Mg₂ScWSO₅ in P1 by SCAN+rVV10 (remark: doubtful: it includes the strain energy of another functional's geometry) -> formation energy referenced to the R3 phases of Mg₂ScWO₆ and Mg₂ScWS₆ 77.43 meV/atom